Simulation summary

HSE06+SOC run on AlAs0.3125Sb0.6875/In0.4375Ga0.5625As on InP(001) finished: CBO (In0.4375Ga0.5625As − AlAs0.3125Sb0.6875) = -0.854 eV, VBO (AlAs0.3125Sb0.6875 − In0.4375Ga0.5625As) = 0.158 eV, calculated Eg(AlAs0.3125Sb0.6875) = 1.324 eV, calculated Eg(In0.4375Ga0.5625As) = 0.627 eV
r2SCAN+rVV10 run on ZrSe3(001)/CaUO4(11-20) interface finished: work of separation per unit area = 0.44 J/m2, shortest distance across the interface = 3.16 Å, interface dipole Δ = -0.14 eV
r2SCAN+rVV10 with HSE06 band edges run on Cu(001) in contact with α-cristobalite-structured SiO2(001) finished: Schottky barrier height for electrons = 3.44 eV; vs measured: Cu on SiO2 (amorphous): Schottky barrier for electrons 3.85 eV (film, thermal oxide on (100) Si, internal photoemission)
r2SCAN+rVV10 with HSE06 band edges run on Er(10-10)/GeS(100) contact (remark: this method failed a lab check: a barrier's change between two metals on one substrate; 4f levels left out) finished: Schottky barrier height for electrons = 0.34 eV, Schottky barrier height for holes = 1.35 eV